Relaxed structures from a DFT study of Fe on Si's site at the C core of the basal 90° Shockley partial in SiC (P63mc)

They can include metastable forms and reference structures, such as a clean host or a free molecule. Learned potentials proposed many of the starting structures, and made any amorphous part.

The defect in the dipole's cell (C448FeSi447, charge +2, net moment 4 μB), relaxed in r2SCAN:
896
Lattice="19.5527 -20.1928 -1.5565 17.7566 20.1928 1.5522 0 0 12.3107" pbc="T T T"
C 8.893 -5.503 -0.066
C 17.576 -17.965 -0.012
Si 19.368 -17.339 -0.006
C 19.452 -15.448 -0.008
Si 15.939 -14.793 -0.01
Si 21.24 -14.82 -0.007
C 15.969 -12.905 -0.011
C 21.282 -12.92 -0.01
Si 14.206 -12.275 -0.012
Si 19.511 -12.286 -0.01
Si 24.85 -12.307 -0.015
C 14.205 -10.403 -0.014
C 19.52 -10.395 -0.011
C 24.865 -10.397 -0.011
Si 12.43 -9.793 -0.016
Si 17.743 -9.766 -0.012
Si 23.083 -9.755 -0.01
Si 28.433 -9.762 -0.013
C 12.414 -7.92 -0.023
C 17.722 -7.873 -0.012
C 23.076 -7.844 -0.009
C 28.442 -7.833 -0.007
Si 8.884 -7.356 -0.037
Si 14.175 -7.29 -0.016
Si 19.491 -7.242 -0.01
Si 24.858 -7.2 -0.008
Si 30.235 -7.209 -0.015
C 14.135 -5.413 -0.014
C 19.438 -5.351 -0.009
C 24.83 -5.286 -0.003
C 30.261 -5.29 -0.02
Si 10.652 -4.906 -0.029
Si 5.413 -4.81 -0.023
Si 15.879 -4.752 -0.01
Si 21.202 -4.708 -0.01
Si 32.083 -4.693 -0.011
Si 26.619 -4.624 0.029
C 10.671 -3.076 -0.028
C 5.502 -2.918 -0.019
C 15.777 -2.859 -0.004
C 21.087 -2.811 -0.012
C 32.163 -2.785 -0.015
Si 13.994 -2.261 -0.006
Si 3.794 -2.238 0.011
Si 19.266 -2.199 -0.008
Si 24.648 -2.123 0.011
Si 30.376 -2.115 -0.028
C 13.77 -0.37 0.021
C 19.055 -0.313 -0.004
C 36.007 -0.303 -0.003
Si 11.968 0.219 0.038
C 26.566 -2.685 0.086
C 4.06 -0.344 0.073
Si 5.92 0.253 0.109
Si 27.183 0.545 0.353
Fe 9.322 0.22 1.109
C 8.097 -3.01 1.363
Si 25.067 0.538 1.417
C 20.229 -17.979 1.536
Si 22.034 -17.357 1.541
C 22.117 -15.464 1.534
C 16.804 -15.432 1.528
Si 18.583 -14.806 1.53
Si 23.914 -14.844 1.53
C 13.325 -12.883 1.527
C 18.622 -12.912 1.529
C 23.952 -12.936 1.527
Si 16.856 -12.281 1.527
Si 22.176 -12.292 1.529
C 11.549 -10.411 1.524
C 16.86 -10.399 1.526
C 22.19 -10.393 1.529
C 27.539 -10.408 1.526
Si 9.773 -9.808 1.521
Si 15.086 -9.778 1.526
Si 20.408 -9.761 1.529
Si 25.759 -9.754 1.528
C 9.766 -7.943 1.509
C 15.065 -7.896 1.523
C 20.392 -7.861 1.529
C 25.762 -7.832 1.531
Si 11.533 -7.333 1.523
Si 16.826 -7.259 1.527
Si 22.167 -7.226 1.53
Si 27.549 -7.191 1.535
C 11.514 -5.47 1.524
C 6.265 -5.447 1.513
C 16.774 -5.372 1.529
C 22.12 -5.33 1.53
C 27.557 -5.269 1.546
Si 8.039 -4.875 1.455
Si 13.25 -4.801 1.523
Si 18.528 -4.727 1.53
Si 23.892 -4.679 1.533
Si 29.384 -4.661 1.533
C 2.894 -2.866 1.541
C 13.177 -2.908 1.532
C 18.413 -2.833 1.532
C 23.778 -2.781 1.534
C 29.453 -2.76 1.533
Si 6.394 -2.354 1.516
Si 11.404 -2.355 1.508
Si 16.611 -2.218 1.537
Si 21.939 -2.177 1.531
Si 33.116 -2.177 1.529
C 21.697 -0.293 1.528
C 33.353 -0.282 1.506
Si 19.892 0.33 1.537
Si 35.161 0.338 1.528
Si 29.929 0.402 1.518
C 8.912 2.138 1.495
C 14.376 2.175 1.548
C 19.724 2.221 1.54
Si 10.744 2.738 1.535
Si 16.152 2.821 1.544
Si 21.466 2.869 1.539
Si 31.859 2.898 1.544
C 10.676 4.647 1.537
C 5.244 4.702 1.543
C 16.064 4.71 1.542
C 21.395 4.751 1.544
C 31.92 4.78 1.543
Si 7.049 5.316 1.523
Si 12.465 5.31 1.542
Si 17.836 5.356 1.542
Si 23.144 5.407 1.549
Si 28.425 5.461 1.547
C 7.075 7.232 1.532
C 12.439 7.221 1.543
C 17.796 7.251 1.543
C 23.118 7.284 1.545
C 28.425 7.323 1.541
Si 10.653 7.854 1.541
Si 16.011 7.869 1.543
Si 21.34 7.89 1.543
Si 26.65 7.918 1.546
C 10.657 9.771 1.544
C 16.007 9.764 1.544
C 21.329 9.768 1.542
C 26.644 9.778 1.536
Si 14.229 10.401 1.545
Si 19.558 10.398 1.543
Si 24.867 10.384 1.538
C 14.252 12.308 1.548
C 19.574 12.289 1.544
C 24.867 12.253 1.533
Si 16.042 12.929 1.547
Si 21.349 12.901 1.541
C 16.097 14.825 1.55
C 21.394 14.785 1.542
Si 17.894 15.45 1.549
Si 27.658 -2.103 1.6
C 11.126 -0.471 1.557
C 1.347 -0.315 1.552
C 16.385 -0.332 1.553
Si 3.152 0.308 1.569
Si 14.562 0.284 1.573
C 3.348 2.198 1.556
C 30.082 2.289 1.556
C 24.914 2.384 1.551
Si 5.168 2.807 1.554
Si 26.662 2.998 1.597
C 26.664 4.847 1.571
C 18.007 17.348 1.556
Si 16.256 17.993 1.553
C 28.154 -0.242 1.716
C 6.803 -0.501 1.755
C 8.241 -0.475 2.525
Si 8.841 -2.358 2.904
Si 8.884 -7.342 3.043
C 8.883 -5.477 3.017
Si 10.626 -4.845 3.047
Si 24.683 -2.125 3.044
C 30.8 -0.251 3.017
C 24.41 -0.24 3.002
Si 22.548 0.363 3.049
Si 7.91 2.762 3.016
C 17.572 -17.964 3.067
Si 19.364 -17.339 3.072
C 19.45 -15.447 3.07
Si 15.949 -14.781 3.068
Si 21.238 -14.819 3.071
C 15.976 -12.898 3.068
C 21.281 -12.919 3.068
Si 14.208 -12.277 3.068
Si 19.509 -12.286 3.068
Si 24.851 -12.306 3.065
C 14.207 -10.406 3.065
C 19.52 -10.395 3.068
C 24.865 -10.396 3.067
Si 12.433 -9.797 3.062
Si 17.742 -9.767 3.066
Si 23.083 -9.755 3.068
Si 28.433 -9.76 3.068
C 12.42 -7.929 3.057
C 17.721 -7.875 3.066
C 23.076 -7.844 3.068
C 28.442 -7.831 3.075
Si 14.176 -7.289 3.061
Si 19.49 -7.242 3.067
Si 24.858 -7.201 3.069
Si 30.235 -7.209 3.077
C 14.136 -5.41 3.061
C 19.436 -5.352 3.069
C 24.832 -5.289 3.069
C 30.263 -5.29 3.084
Si 5.415 -4.811 3.06
Si 15.877 -4.749 3.067
Si 21.2 -4.709 3.069
Si 32.088 -4.7 3.075
Si 26.622 -4.626 3.074
C 5.51 -2.923 3.064
C 10.59 -2.946 3.052
C 15.769 -2.854 3.072
C 21.082 -2.815 3.069
C 32.18 -2.801 3.079
C 26.573 -2.69 3.075
Si 13.978 -2.255 3.078
Si 3.791 -2.243 3.077
Si 19.264 -2.2 3.071
Si 30.408 -2.121 3.071
C 13.672 -0.372 3.12
C 3.989 -0.343 3.104
C 19.047 -0.315 3.07
C 36.001 -0.302 3.077
Si 0.505 0.324 3.095
Si 17.244 0.311 3.08
Si 32.56 0.367 3.056
C 6.058 2.149 3.081
C 11.652 2.111 3.092
C 17.068 2.203 3.079
C 22.354 2.248 3.079
C 32.706 2.256 3.078
C 27.525 2.375 3.144
Si 13.451 2.779 3.09
Si 18.823 2.845 3.077
Si 24.068 2.934 3.1
Si 34.485 2.873 3.078
Si 29.277 3.001 3.09
C 7.943 4.666 3.051
C 13.371 4.676 3.082
C 18.739 4.73 3.08
C 24.03 4.802 3.098
C 29.298 4.85 3.082
Si 9.753 5.284 3.075
Si 15.154 5.334 3.082
Si 20.498 5.376 3.081
Si 25.781 5.449 3.104
Si 31.07 5.438 3.081
C 9.757 7.209 3.079
C 15.119 7.237 3.082
C 20.462 7.264 3.082
C 25.769 7.313 3.089
Si 7.976 7.866 3.076
Si 13.332 7.859 3.083
Si 18.682 7.88 3.081
Si 23.993 7.906 3.084
Si 29.31 7.919 3.081
C 13.331 9.765 3.084
C 18.672 9.767 3.082
C 23.984 9.772 3.078
Si 11.553 10.418 3.083
Si 16.899 10.399 3.083
Si 22.212 10.393 3.08
C 11.569 12.342 3.086
C 16.92 12.298 3.085
C 22.22 12.276 3.079
Si 13.368 12.949 3.085
Si 18.701 12.919 3.084
Si 23.993 12.872 3.071
C 18.757 14.81 3.086
C 13.412 14.851 3.086
Si 20.542 15.43 3.084
Si 15.224 15.466 3.088
C 15.328 17.367 3.09
Si 18.913 17.98 3.095
Si 11.778 0.215 3.182
Si 5.775 0.267 3.153
Si 27.863 0.569 3.429
Si 8.33 0.252 4.345
C 8.066 -2.99 4.489
Si 29.981 0.542 4.488
C 8.784 2.102 4.527
C 20.227 -17.978 4.61
Si 22.032 -17.355 4.617
C 22.115 -15.462 4.609
C 16.802 -15.434 4.607
Si 18.582 -14.808 4.609
Si 23.913 -14.843 4.606
C 13.322 -12.889 4.606
C 18.622 -12.913 4.608
C 23.951 -12.935 4.603
Si 16.856 -12.281 4.607
Si 22.175 -12.292 4.606
C 11.55 -10.411 4.601
C 16.86 -10.398 4.606
C 22.19 -10.393 4.606
C 27.538 -10.407 4.604
Si 9.774 -9.808 4.596
Si 15.085 -9.776 4.604
Si 20.408 -9.76 4.606
Si 25.759 -9.753 4.606
C 9.767 -7.944 4.581
C 15.064 -7.893 4.602
C 20.393 -7.859 4.606
C 25.761 -7.829 4.609
Si 11.532 -7.328 4.587
Si 16.826 -7.258 4.604
Si 22.17 -7.223 4.607
Si 27.544 -7.182 4.614
C 6.262 -5.453 4.593
C 11.512 -5.461 4.579
C 16.773 -5.372 4.605
C 22.127 -5.324 4.608
C 27.535 -5.245 4.625
Si 8.026 -4.864 4.551
Si 13.253 -4.803 4.6
Si 18.528 -4.727 4.607
Si 23.904 -4.672 4.607
Si 29.339 -4.612 4.61
C 2.899 -2.86 4.618
C 13.186 -2.921 4.608
C 18.411 -2.833 4.609
C 23.812 -2.766 4.599
C 29.337 -2.633 4.606
Si 11.423 -2.369 4.624
Si 6.379 -2.291 4.609
Si 16.611 -2.219 4.611
Si 21.951 -2.175 4.602
Si 33.128 -2.177 4.61
C 1.365 -0.315 4.64
C 16.396 -0.333 4.614
C 21.7 -0.293 4.582
C 33.356 -0.283 4.607
Si 14.583 0.286 4.63
Si 19.891 0.33 4.601
Si 35.16 0.339 4.618
Si 25.115 0.394 4.594
C 3.363 2.192 4.64
C 14.393 2.177 4.62
C 19.72 2.22 4.615
C 24.957 2.286 4.63
C 30.136 2.387 4.621
Si 10.679 2.693 4.61
Si 5.189 2.795 4.643
Si 16.16 2.824 4.619
Si 21.46 2.869 4.616
Si 31.892 2.939 4.619
C 10.651 4.621 4.616
C 5.25 4.695 4.626
C 16.069 4.712 4.619
C 21.392 4.752 4.62
C 26.662 4.835 4.646
C 31.938 4.807 4.619
Si 7.054 5.312 4.607
Si 12.451 5.297 4.619
Si 17.838 5.357 4.619
Si 23.138 5.419 4.626
Si 28.425 5.45 4.63
C 7.076 7.231 4.614
C 12.434 7.215 4.62
C 17.798 7.252 4.62
C 23.114 7.292 4.623
C 28.425 7.316 4.622
Si 10.652 7.856 4.619
Si 16.013 7.871 4.62
Si 21.338 7.893 4.621
Si 26.651 7.916 4.624
C 10.657 9.773 4.621
C 16.007 9.765 4.621
C 21.328 9.77 4.619
C 26.643 9.776 4.614
Si 14.23 10.404 4.622
Si 19.557 10.399 4.621
Si 24.868 10.387 4.615
C 14.252 12.311 4.624
C 19.574 12.29 4.622
C 24.869 12.259 4.61
Si 16.042 12.93 4.624
Si 21.349 12.901 4.619
C 16.097 14.826 4.626
C 21.395 14.786 4.62
Si 17.894 15.452 4.626
C 18.006 17.351 4.632
Si 16.254 17.994 4.631
Si 27.385 -2.075 4.668
C 6.59 -0.392 4.696
Si 3.184 0.303 4.668
Si 26.665 2.979 4.671
C 11.013 -0.537 4.829
C 26.895 -0.235 4.78
C 9.482 -0.549 5.521
Si 8.979 -2.383 5.973
C 17.576 -17.965 6.144
Si 19.367 -17.34 6.149
C 19.452 -15.449 6.148
Si 15.939 -14.793 6.145
Si 21.24 -14.821 6.149
C 15.969 -12.905 6.145
C 21.282 -12.92 6.146
Si 14.206 -12.275 6.143
Si 19.511 -12.286 6.146
Si 24.85 -12.306 6.142
C 14.205 -10.403 6.141
C 19.521 -10.395 6.145
C 24.865 -10.397 6.145
Si 12.43 -9.792 6.139
Si 17.743 -9.766 6.144
Si 23.083 -9.755 6.145
Si 28.433 -9.761 6.143
C 12.414 -7.919 6.133
C 17.722 -7.873 6.143
C 23.076 -7.844 6.146
C 28.442 -7.832 6.148
Si 8.884 -7.353 6.117
Si 14.174 -7.286 6.14
Si 19.491 -7.241 6.145
Si 24.858 -7.2 6.148
Si 30.235 -7.209 6.14
C 8.892 -5.5 6.087
C 14.134 -5.408 6.142
C 19.438 -5.351 6.145
C 30.261 -5.289 6.136
Si 10.648 -4.89 6.132
Si 5.411 -4.81 6.132
Si 15.878 -4.751 6.145
Si 21.202 -4.708 6.145
Si 32.083 -4.693 6.145
C 10.655 -3.057 6.14
C 5.496 -2.921 6.134
C 21.087 -2.811 6.142
C 32.163 -2.785 6.14
Si 19.266 -2.199 6.146
Si 30.376 -2.116 6.128
C 19.054 -0.313 6.148
C 24.251 -0.26 6.105
C 30.642 -0.221 6.082
Si 22.492 0.357 6.131
Si 32.502 0.373 6.127
C 11.685 2.121 6.144
Si 7.944 2.739 6.115
C 7.953 4.654 6.14
C 24.83 -5.286 6.152
Si 26.619 -4.624 6.185
C 15.777 -2.858 6.151
C 26.566 -2.685 6.242
Si 13.994 -2.257 6.153
Si 3.792 -2.236 6.166
Si 24.647 -2.123 6.166
C 13.782 -0.369 6.174
C 4.056 -0.342 6.23
C 36.009 -0.303 6.151
Si 11.992 0.229 6.216
Si 0.501 0.324 6.169
Si 17.238 0.311 6.159
C 6.094 2.147 6.195
C 17.066 2.203 6.159
C 22.346 2.248 6.151
C 32.696 2.256 6.156
C 27.514 2.356 6.222
Si 13.464 2.796 6.153
Si 18.823 2.842 6.157
Si 24.064 2.938 6.152
Si 34.481 2.87 6.159
Si 29.269 2.954 6.176
C 13.38 4.687 6.157
C 18.739 4.729 6.158
C 24.027 4.803 6.158
C 29.292 4.821 6.167
Si 9.757 5.288 6.152
Si 15.159 5.339 6.157
Si 20.498 5.375 6.159
Si 25.78 5.446 6.178
Si 31.063 5.428 6.16
C 9.757 7.212 6.156
C 15.123 7.24 6.159
C 20.462 7.263 6.159
C 25.769 7.311 6.165
Si 7.976 7.868 6.154
Si 13.334 7.86 6.158
Si 18.682 7.88 6.159
Si 23.992 7.906 6.161
Si 29.31 7.921 6.158
C 13.333 9.765 6.159
C 18.672 9.767 6.159
C 23.984 9.773 6.155
Si 11.556 10.414 6.161
Si 16.898 10.4 6.16
Si 22.211 10.393 6.157
C 11.575 12.332 6.164
C 16.92 12.299 6.162
C 22.22 12.274 6.157
Si 13.37 12.947 6.165
Si 18.701 12.92 6.161
Si 23.993 12.869 6.15
C 13.419 14.848 6.168
C 18.757 14.812 6.163
Si 20.543 15.433 6.162
Si 15.227 15.465 6.166
C 15.335 17.365 6.17
Si 18.917 17.981 6.174
Si 5.926 0.252 6.29
Si 27.182 0.545 6.509
Si 9.413 0.21 7.362
C 8.075 -3.026 7.515
Si 8.031 -4.878 7.609
Si 25.067 0.537 7.572
C 8.966 2.098 7.583
C 20.228 -17.979 7.691
Si 22.034 -17.359 7.695
C 22.116 -15.464 7.689
C 16.804 -15.432 7.684
Si 18.583 -14.806 7.685
Si 23.915 -14.847 7.684
C 13.325 -12.883 7.683
C 18.622 -12.912 7.684
C 23.952 -12.938 7.683
Si 16.856 -12.281 7.682
Si 22.176 -12.293 7.684
C 11.549 -10.411 7.679
C 16.86 -10.399 7.681
C 22.19 -10.393 7.684
C 27.539 -10.409 7.682
Si 9.773 -9.807 7.676
Si 15.086 -9.778 7.68
Si 20.408 -9.761 7.684
Si 25.76 -9.755 7.683
C 9.766 -7.942 7.663
C 15.066 -7.896 7.677
C 20.392 -7.861 7.684
C 25.762 -7.832 7.686
Si 11.532 -7.329 7.676
Si 16.827 -7.259 7.681
Si 22.167 -7.226 7.685
Si 27.549 -7.191 7.691
C 6.259 -5.453 7.668
C 11.513 -5.468 7.678
C 16.776 -5.373 7.683
C 22.12 -5.33 7.686
C 27.557 -5.269 7.702
Si 13.247 -4.793 7.679
Si 18.53 -4.727 7.684
Si 23.892 -4.679 7.688
Si 29.384 -4.661 7.688
C 2.893 -2.868 7.697
C 13.173 -2.9 7.69
C 18.416 -2.833 7.686
C 23.778 -2.781 7.689
C 29.453 -2.76 7.688
Si 6.376 -2.357 7.681
Si 11.404 -2.317 7.673
Si 16.616 -2.219 7.691
Si 21.939 -2.177 7.686
Si 33.117 -2.177 7.684
C 11.161 -0.426 7.735
C 1.346 -0.316 7.709
C 16.395 -0.332 7.707
C 21.696 -0.293 7.683
C 33.353 -0.282 7.661
Si 3.151 0.306 7.728
Si 14.576 0.284 7.729
Si 19.891 0.329 7.692
Si 35.162 0.338 7.683
Si 29.929 0.402 7.674
C 3.35 2.196 7.712
C 14.381 2.176 7.703
C 19.724 2.221 7.695
C 30.082 2.289 7.711
C 24.914 2.384 7.706
Si 5.175 2.803 7.709
Si 10.752 2.761 7.676
Si 16.153 2.823 7.699
Si 21.466 2.869 7.694
Si 31.859 2.898 7.699
C 5.245 4.701 7.7
C 10.686 4.66 7.691
C 16.066 4.712 7.697
C 21.394 4.751 7.699
C 26.664 4.847 7.726
C 31.919 4.78 7.698
Si 7.051 5.315 7.676
Si 12.469 5.317 7.697
Si 17.837 5.357 7.697
Si 23.144 5.407 7.704
Si 28.425 5.461 7.702
C 7.075 7.233 7.69
C 12.443 7.226 7.698
C 17.797 7.251 7.698
C 23.118 7.284 7.701
C 28.425 7.323 7.697
Si 10.655 7.855 7.697
Si 16.012 7.871 7.698
Si 21.34 7.89 7.698
Si 26.65 7.918 7.701
C 10.658 9.772 7.7
C 16.007 9.765 7.699
C 21.329 9.768 7.696
C 26.643 9.778 7.691
Si 14.23 10.402 7.7
Si 19.558 10.398 7.698
Si 24.867 10.385 7.693
C 14.252 12.309 7.703
C 19.573 12.289 7.699
C 24.867 12.254 7.688
Si 16.042 12.929 7.702
Si 21.348 12.901 7.696
C 16.098 14.825 7.705
C 21.393 14.784 7.697
Si 17.894 15.45 7.704
C 18.008 17.348 7.71
Si 16.257 17.993 7.708
Si 27.658 -2.103 7.756
Si 26.662 2.998 7.753
C 6.751 -0.521 7.919
C 28.154 -0.242 7.872
C 8.28 -0.53 8.622
Si 8.816 -2.361 9.057
Si 7.936 2.724 9.139
C 17.572 -17.964 9.223
Si 19.364 -17.339 9.227
C 19.45 -15.447 9.225
Si 15.949 -14.781 9.223
Si 21.237 -14.819 9.225
C 15.976 -12.898 9.223
C 21.28 -12.919 9.223
Si 14.208 -12.277 9.223
Si 19.509 -12.286 9.223
Si 24.853 -12.311 9.219
C 14.207 -10.406 9.22
C 19.52 -10.395 9.223
C 24.867 -10.4 9.222
Si 12.433 -9.798 9.217
Si 17.742 -9.767 9.222
Si 23.084 -9.756 9.223
Si 28.433 -9.761 9.223
C 12.421 -7.93 9.21
C 17.721 -7.875 9.221
C 23.077 -7.845 9.224
C 28.442 -7.832 9.231
Si 8.883 -7.343 9.197
Si 14.177 -7.289 9.214
Si 19.49 -7.242 9.223
Si 24.858 -7.202 9.225
Si 30.235 -7.209 9.232
C 8.881 -5.481 9.171
C 14.139 -5.412 9.213
C 19.436 -5.352 9.224
C 24.832 -5.289 9.224
C 30.263 -5.29 9.24
Si 5.411 -4.818 9.218
Si 10.622 -4.842 9.196
Si 15.879 -4.75 9.221
Si 21.2 -4.709 9.224
Si 32.088 -4.7 9.23
Si 26.622 -4.627 9.23
C 5.501 -2.938 9.228
C 10.58 -2.947 9.2
C 15.778 -2.856 9.227
C 21.083 -2.815 9.225
C 32.18 -2.801 9.235
C 26.573 -2.69 9.23
Si 13.991 -2.254 9.23
Si 3.788 -2.247 9.236
Si 19.265 -2.2 9.227
Si 24.682 -2.125 9.199
Si 30.408 -2.121 9.226
C 19.049 -0.315 9.227
C 30.8 -0.251 9.172
C 36 -0.302 9.233
C 24.409 -0.24 9.157
Si 17.247 0.311 9.238
Si 22.547 0.363 9.204
Si 32.561 0.367 9.211
C 6.066 2.132 9.232
C 11.661 2.113 9.244
C 17.068 2.203 9.236
C 22.354 2.248 9.235
C 32.706 2.256 9.233
Si 13.454 2.783 9.244
Si 18.823 2.845 9.233
Si 34.485 2.873 9.234
Si 29.277 3.001 9.245
C 7.952 4.642 9.193
C 13.375 4.68 9.237
C 18.739 4.73 9.236
C 29.298 4.85 9.237
Si 9.758 5.282 9.225
Si 15.156 5.336 9.238
Si 20.498 5.376 9.237
Si 31.07 5.438 9.237
C 9.757 7.207 9.234
C 15.121 7.238 9.238
C 20.462 7.264 9.237
C 25.769 7.312 9.244
Si 7.977 7.864 9.231
Si 13.333 7.861 9.238
Si 18.682 7.88 9.237
Si 23.993 7.906 9.239
Si 29.31 7.92 9.236
C 13.332 9.766 9.24
C 18.672 9.766 9.237
C 23.983 9.772 9.233
Si 11.554 10.418 9.239
Si 16.899 10.399 9.238
Si 22.211 10.392 9.235
C 11.569 12.342 9.242
C 16.92 12.298 9.24
C 22.218 12.273 9.234
Si 13.368 12.949 9.241
Si 18.701 12.918 9.239
Si 23.991 12.869 9.227
C 18.756 14.81 9.242
C 13.413 14.851 9.242
Si 20.541 15.428 9.239
Si 15.224 15.466 9.243
C 15.329 17.367 9.245
C 13.709 -0.37 9.284
C 3.978 -0.348 9.27
Si 5.769 0.243 9.306
Si 11.845 0.213 9.315
Si 0.503 0.323 9.251
C 27.525 2.375 9.3
Si 24.068 2.934 9.256
C 24.03 4.802 9.254
Si 25.78 5.449 9.26
Si 18.913 17.98 9.251
Si 27.863 0.569 9.584
Si 8.348 0.221 10.439
C 8.064 -3.008 10.648
Si 29.982 0.542 10.643
C 9.767 -7.945 10.736
Si 11.532 -7.331 10.739
C 11.514 -5.466 10.729
Si 8.024 -4.874 10.707
C 21.7 -0.293 10.738
Si 25.115 0.394 10.749
C 8.79 2.08 10.678
C 20.227 -17.977 10.765
Si 22.031 -17.355 10.77
C 22.116 -15.462 10.763
C 16.802 -15.434 10.763
Si 18.582 -14.808 10.764
Si 23.914 -14.844 10.759
C 13.322 -12.89 10.762
C 18.622 -12.913 10.763
C 23.951 -12.937 10.757
Si 16.856 -12.281 10.762
Si 22.176 -12.293 10.761
C 11.55 -10.411 10.756
C 16.86 -10.398 10.761
C 22.19 -10.393 10.762
C 27.539 -10.411 10.758
Si 9.773 -9.809 10.751
Si 15.085 -9.777 10.758
Si 20.409 -9.76 10.761
Si 25.76 -9.754 10.761
C 15.064 -7.894 10.756
C 20.394 -7.86 10.762
C 25.761 -7.831 10.764
Si 16.826 -7.258 10.759
Si 22.17 -7.224 10.762
Si 27.544 -7.183 10.769
C 6.26 -5.46 10.75
C 16.774 -5.373 10.761
C 22.127 -5.325 10.763
C 27.535 -5.246 10.78
Si 13.258 -4.811 10.751
Si 18.528 -4.728 10.763
Si 23.904 -4.672 10.762
Si 29.339 -4.612 10.765
C 2.896 -2.863 10.778
C 13.199 -2.931 10.757
C 18.414 -2.834 10.766
C 23.812 -2.766 10.754
C 29.336 -2.633 10.761
Si 11.44 -2.395 10.757
Si 6.383 -2.3 10.761
Si 16.615 -2.219 10.767
Si 21.951 -2.175 10.758
Si 33.128 -2.178 10.765
Si 27.385 -2.075 10.823
C 1.36 -0.316 10.799
C 16.404 -0.333 10.776
C 33.356 -0.283 10.762
Si 3.177 0.301 10.823
Si 14.595 0.286 10.789
Si 19.891 0.33 10.758
Si 35.159 0.339 10.773
C 3.362 2.19 10.794
C 14.392 2.177 10.779
C 19.72 2.22 10.771
C 24.957 2.287 10.785
C 30.136 2.387 10.777
Si 10.682 2.688 10.756
Si 5.19 2.787 10.786
Si 16.159 2.825 10.776
Si 21.46 2.868 10.771
Si 31.892 2.939 10.774
Si 26.665 2.979 10.826
C 10.652 4.617 10.77
C 5.252 4.688 10.779
C 16.069 4.713 10.775
C 21.392 4.752 10.775
C 26.662 4.835 10.801
C 31.938 4.807 10.775
Si 7.059 5.293 10.751
Si 12.451 5.296 10.773
Si 17.838 5.357 10.775
Si 23.138 5.419 10.781
Si 28.425 5.45 10.785
C 7.079 7.219 10.767
C 12.434 7.213 10.775
C 17.798 7.252 10.776
C 23.114 7.292 10.778
C 28.425 7.316 10.777
Si 10.652 7.854 10.773
Si 16.013 7.87 10.776
Si 21.338 7.892 10.776
Si 26.651 7.916 10.779
C 10.657 9.771 10.777
C 16.007 9.765 10.777
C 21.328 9.769 10.774
C 26.644 9.776 10.769
Si 14.23 10.403 10.778
Si 19.557 10.398 10.776
Si 24.868 10.385 10.77
C 14.252 12.311 10.779
C 19.572 12.288 10.777
C 24.868 12.256 10.765
Si 16.042 12.93 10.779
Si 21.347 12.899 10.774
C 16.097 14.826 10.781
C 21.391 14.781 10.776
Si 17.894 15.451 10.782
C 18.006 17.351 10.788
Si 16.254 17.994 10.786
C 11.053 -0.564 10.934
C 6.612 -0.402 10.851
C 26.894 -0.235 10.935
C 9.581 -0.606 11.561
Si 9 -2.404 12.114
C 30.642 -0.221 12.237
C 24.252 -0.26 12.26
Si 0.498 0.325 12.325
Si 17.239 0.311 12.318
Si 22.492 0.357 12.287
Si 32.502 0.373 12.283
C 6.083 2.14 12.348
C 11.671 2.108 12.301
C 17.066 2.203 12.316
C 22.347 2.248 12.307
C 32.696 2.256 12.311
Si 7.923 2.716 12.26
Si 13.46 2.79 12.309
Si 18.823 2.842 12.313
Si 24.064 2.938 12.307
Si 34.481 2.87 12.315
Si 29.269 2.954 12.331
C 7.956 4.64 12.298
C 13.375 4.682 12.313
C 18.739 4.729 12.314
C 24.028 4.803 12.313
C 29.292 4.821 12.323
Si 9.758 5.28 12.305
Si 15.157 5.337 12.313
Si 20.498 5.375 12.315
Si 25.781 5.446 12.333
Si 31.063 5.428 12.315
C 9.757 7.206 12.312
C 15.121 7.237 12.314
C 20.462 7.263 12.315
C 25.769 7.311 12.32
Si 7.977 7.864 12.308
Si 13.332 7.857 12.313
Si 18.682 7.879 12.315
Si 23.993 7.905 12.317
Si 29.31 7.92 12.313
C 13.333 9.763 12.315
C 18.672 9.766 12.315
C 23.984 9.772 12.311
Si 11.555 10.413 12.316
Si 16.898 10.399 12.316
Si 22.211 10.392 12.313
C 11.575 12.331 12.32
C 16.92 12.298 12.318
C 22.218 12.272 12.312
Si 13.37 12.946 12.32
Si 18.701 12.919 12.317
Si 23.992 12.865 12.306
C 13.418 14.848 12.323
C 18.756 14.811 12.319
Si 20.541 15.431 12.318
Si 15.227 15.465 12.322
C 15.335 17.365 12.325
Si 18.915 17.98 12.331
C 27.514 2.356 12.377
